Simulation summary

- HfO2 (Pca21), Sc on Hf's site next to Si on Hf's site, charge -2, spin 1/2, about C1 symmetry, nucleus: Si with 3 O at 1.68 to 1.70 Å, part of the defect and with the most spin: PBEsol on HSE06 geometries (remark: the electron may be partly the host's own; the isotropic part lacks core polarization) isotropic hyperfine interaction with the ²⁹Si nucleus -1561 MHz, ²⁹Si anisotropic hyperfine parameter b (with A∥ = a + 2b) -52.7 MHz
- cubic ZnS, Zn vacancy next to Cl on the S site, charge state -1: r²SCAN average partial charge from Bader analysis of 3 sulfur atoms 2.9 Å away from the defect center -0.89 e, average partial charge from Bader analysis of 3 zinc atoms 3.0 Å away from the defect center 0.98 e, average partial charge from Bader analysis of 6 zinc atoms 3.9 Å away from the defect center 0.93 e, average partial charge from Bader analysis of 3 zinc atoms 4.7 Å away from the defect center 0.93 e
- ZrO2 (polar orthorhombic, No. 29) doped with Al on 3.12% of cation sites and Cl on 1.56% of anion sites, stress-free, one Zr31AlO63Cl SQS, monodomain, 1 = long axis, 3 = polarization direction with fluorite as the nonpolar reference: GGA-PBEsol (remark: not checked against measurements) C11 331 GPa, C22 365 GPa, C33 357 GPa, C23 122 GPa, C13 98 GPa, C12 131 GPa
- GaN, Sc on the Ga site next to Ca on the Ga site, charge +1, spin 1, about Cs symmetry, nucleus: N with 4 Ga at 1.93 to 1.96 Å, 2.89 Å from the atom with the most spin, mean of 2 alike: HSE a_iso(¹⁴N) 1.99 MHz, ¹⁴N anisotropic hyperfine constant b (A∥ = a + 2b) 1.90 MHz, ¹⁴N nuclear quadrupole coupling constant 0.32 MHz, η_Q 0.46, site spin magnetisation (Voronoi-cell integration) 0.067 electrons, integrated s spin density inside the atomic PAW sphere 0.002 electrons
- B-Ta2O5 (C2/c), As on O's site, on the 8f site with 2 Ta neighbours at a mean 1.92 Å: r²SCAN with HSE06 band edges (remark: an unsure finite-size correction; the host's gap is unsure; this method missed its lab check) E(+5/+7) - E_VBM 1.88 eV, E_CBM - E(+5/+7) 2.86 eV
- zinc-blende BN, C on the B site next to C on the B site, charge +1, spin 1/2, about Cs symmetry, nucleus: B with 4 N at 1.54 to 1.60 Å, 2.55 Å from the atom with the most spin, mean of 2 alike: DD-PBE0 on HSE06 geometries isotropic ¹¹B hyperfine coupling constant 5.10 MHz, dipolar hyperfine coupling T of ¹¹B (A∥ = a_iso + 2T) 1.20 MHz, nuclear quadrupole coupling constant of ¹¹B 0.51 MHz, site spin magnetisation (Voronoi-cell integration) 0.009 electrons
- non-crystalline InGaZnO4, reaction Zn-O + CH3OH → Zn-OCH3 + H-O of one molecule with one Zn-O bond, avg. over 3 typical bond sites: PBE0-D3(BJ) on r²SCAN+rVV10 geometries (remark: the same calculation in r2SCAN+rVV10 missed its lab check on reaction energies; a learned potential made the glass; the search is unsure in glasses with a metal; many such bonds gave no path; at some sites the attacked bond doesn't fully break; at some sites it includes a lasting rearrangement of the glass) ΔE_r with respect to the isolated gas molecule and the empty glass host (exothermic if < 0) 2.38 eV
- bixbyite In2O3 (Ia-3), Sn on the In site next to Mg on the In site, charge +1, spin 1/2, on the In site with 6 O at a mean 2.18 Å and the In site with 6 O at a mean 2.19 Å, about C1 symmetry, nucleus: In with 6 O at 2.11 to 2.29 Å, 2.29 Å from the atom with the most spin: PBEsol on HSE06 geometries (remark: the isotropic part lacks core polarization) isotropic hyperfine coupling constant a_iso for ¹¹⁵In -61.0 MHz, ¹¹⁵In dipolar hyperfine coupling T (A∥ = A_iso + 2T) -1.96 MHz
- the third intermediate in the aqueous cleavage of the Si-N bond of SiF3-NHSi(NH2)3 (a cluster model of silicon nitride) by OH⁻, 3 further explicit waters, etchant at 1 mol/L, associative path; at this point: adduct: B3LYP-D4/C-PCM Si–N distance to the leaving group 2.084 Å, new-bond length d(Si–O) 1.585 Å, angle between the newly bound group and the leaving group at the reaction center 92 °
- Ge, P substitutional next to an Al substitutional, at the measured lattice, charge 0, C3v symmetry, local vibrational mode: the highest of 3, shared by the defect's Al and P: HSE harmonic frequency calculated in the 64-atom host supercell with one k-point 406 1/cm
- F/Si(100)-(2×1) with F-Si-Si-F dimers, etch step (*Si)2SiF2 + Cl2(g) → (*Si)SiClF2 + *SiCl (Cl2 breaking the Si-Si back bond; once the site has reacted with 1 F2), A_cell = 1.18 nm²: HSE06-D3(BJ)//r²SCAN+rVV10 with a CCSD(T) cluster correction (remark: r2SCAN+rVV10 missed its lab check on barriers; a lower path may exist; for an etchant aimed at that atom, though a free one may go elsewhere) activation energy from the adsorbed state 1.16 eV, transition-state energy minus the sum of the isolated reactant energies 0.96 eV, ΔE‡_overall (maximum of E_j − E_i with state j after state i) 1.16 eV
- hexagonal La2O3, Y on the La site next to N on the O site, charge -1, on the O site with 6 La at 2.73 Å, atom: Y with 6 O at 2.24 to 2.83 Å and 1 N at 2.60 Å, part of the defect: r²SCAN ground-state partial charge on yttrium from Bader analysis 2.15 e
- *SiHF2 → *SiHF + *F over Pt(111): optB88-vdW//rev-vdW-DF2 (remark: not checked against measurements) reaction energy relative to isolated adsorbed species, without coadsorbate interactions 1.56 eV
- P/Ni(100) (ferromagnetic), P coverage 1.8 atoms/nm², lowest-energy site: rev-vdW-DF2 maximum host-atom displacement 0.08 Å, E_strain(host) 0.08 eV
- amorphous In-Ga-Zn oxide (In:Ga:Zn = 5:1:6), O atom (bonded to 2 In and 2 Zn; 3.69 Å from the defect) at an O vacancy holding one H (charge -1; as H on metal; the missing O was bonded to 3 In and 1 Ga; nearest metals In at 2.2 Å, In at 2.6 Å, Ga at 2.7 Å, In at 2.8 Å and In at 3.3 Å): r²SCAN (remark: such values missed their lab check; a learned potential made the glass; it may ionize in a larger cell; metals trap two of the electrons, and in HSE06 such forms are almost never as stable as charge +1) ¹⁷O quadrupolar coupling constant C_Q 1.57 MHz, asymmetry parameter η of the electric field gradient tensor 0.55
- amorphous In-Ga-Zn-O (In:Ga:Zn = 3:1:2), Ga atom (with a share of the trapped electrons; neighbours O at 1.92, 1.94 and 2.05 Å; nearest metal In at 2.87 Å; 2.45 Å from the defect) at interstitial H (charge -1; as a hydroxyl; nearest metals Ga at 2.4 Å, Ga at 2.5 Å, In at 2.6 Å, In at 2.7 Å and Zn at 3.2 Å): r²SCAN (remark: such values missed their lab check; a learned potential made the glass; it may ionize in a larger cell; metals trap two of the electrons, and in HSE06 such forms are almost never as stable as charge +1) NQCC C_Q for Ga-71 14.2 MHz, asymmetry parameter η of the electric field gradient tensor 0.14
- amorphous In-Ga-Zn oxide (In:Ga:Zn = 1:1:2), O atom (bonded to 2 Ga and 1 Zn; 3.39 Å from the defect) at an O vacancy holding one H (charge +1; as H on metal; the missing O was bonded to 2 Ga and 1 Zn; nearest metals Ga at 1.8 Å, Zn at 2.2 Å, Ga at 2.9 Å, Zn at 3.1 Å and Zn at 3.2 Å): r²SCAN (remark: such values missed their lab check; a learned potential made the glass; includes a lasting rearrangement of the glass) ¹⁷O quadrupolar coupling constant C_Q 4.80 MHz, asymmetry parameter η of the electric field gradient tensor 0.57
- a-In-Ga-O (cation ratio In:Ga = 3:1), O atom (neighbours Ga at 1.91 Å (which has 4 O), In at 2.25 Å (5 O), In at 2.26 Å (5 O), In at 2.53 Å (6 O); 3.18 Å from the defect) at an O vacancy (charge +2; the missing O was bonded to 2 In and 2 Ga; nearest metals Ga at 2.3 Å, In at 2.3 Å, Ga at 2.4 Å, In at 2.6 Å and Ga at 3.4 Å), 1 eV line broadening, absolute energy scale set by the measured peak of ZnO: LAK with a full core hole on r²SCAN geometries (remark: such values missed their lab check; a learned potential made the glass; includes a lasting rearrangement of the glass) oxygen K-edge photoabsorption onset (defined by σ reaching 0.25 Mb) 531.77 eV, absorption-weighted mean photon energy ⟨E⟩ at the O K edge from 528 to 548 eV 537.81 eV, location of the 1st of 2 maxima in the O K-edge absorption cross-section 533.4 eV, E_peak (O K-edge XAS, 2nd of 2 peaks) 538.0 eV
- MgO, interstitial H atom next to Ga on the Mg site, charge state -2, C_3v symmetry: HSE06 at r²SCAN's lattice H–Ga bond length at the defect (78-site supercell, single k-point) 1.700 Å
- alpha-quartz GeO2 (P3_121), Be on the Ge site: DD-RSH-CAM (remark: the host's gap may be too wide) E(-1/0) - E_VBM 4.03 eV, E_CBM - E(-1/0) 4.35 eV, E(-2/-1) - E_VBM 5.25 eV, E_CBM - E(-2/-1) 3.12 eV
- cadmium-doped AlSb (F-43m) with a dopant concentration of 2.7×10²⁰ atoms/cm³ (1.56% of the aluminum replaced), periodic doping, neutral charge state, lattice vectors held at pristine r2SCAN+rVV10 values, SOC off: LAK on r²SCAN geometries (remark: the same calculation in HSE06 missed its lab check) calculated ΔE_g on doping (host-like band edges) -0.064 eV
- the reaction chd* → cyclo[CH2CHCHCHCHCH]* + H* on Ru(0001) precovered with 2.0 CH2CHCHCH2 per nm², 1.02 nm² cell, chd: 1,3-cyclohexadiene: RPBE//rev-vdW-DF2 (remark: the barrier may be too high, as the path starts above the reactants' lowest state) forward activation barrier from the adsorbed reactant 0.39 eV, difference in gas-referenced transition-state energy between the covered and clean surfaces (covered − clean) 1.00 eV
- Ge-doped Zn2SnO4 (P4122) with 3.12% of the Zn sites substituted (7.7×10²⁰ cm⁻³), neutral dopants periodically arranged on sites of symmetry 2 with 6-fold oxygen coordination, undoped lattice constants from r2SCAN, SOC omitted: TASK on r²SCAN geometries (remark: not checked against measurements; another form is close in energy, and other methods may prefer it) rigid-band E_F − E_CBM of the pure host at equal electron concentration 1.286 eV, rigid-band DOS at E_F of the host at the same n-type carrier concentration 2.3e+21 per eV per cm³
- initial intermediate of aqueous F⁻ cleavage of the Si-N bond in Si(NH2)3-NH2, a cluster model for silicon nitride, 2 further explicit waters, etchant at 1 mol/L, associative path; at this point: adduct: B3LYP-D4/C-PCM Si–N distance to the leaving group 1.756 Å, new-bond length d(Si–F) 1.802 Å, angle between the newly bound group and the leaving group at the reaction center 88 °